## aminated monoclinic HfO2(001), with 3.8 bridging NH2 and 3.8 bridging OH per nm², reaction [C6H6N]* + MoO2Cl2 → Cl* + [C6H6N]MoO2Cl at a full inhibitor layer of aniline (bound by aniline + NH2* → C6H6N* + NH3; 3.8 per nm²), 1.06 nm² cell
r²SCAN+rVV10 results
remark: an unconfirmed saddle; the slab has a lower form
Bader atomic charge of the Hf atom taking part in the reaction, at the transition state: 2.67 e
Bader atomic charge of the N atom taking part in the reaction, at the transition state: -1.32 e
Bader atomic charge of the Mo atom taking part in the reaction, at the transition state: 2.46 e
Bader atomic charge of the Cl atom taking part in the reaction, at the transition state: -0.56 e